DFT results

We ran r2SCAN+rVV10 on K2BrClF2 (No. 8) and found that its ΔE_f is -1.97 eV per atom.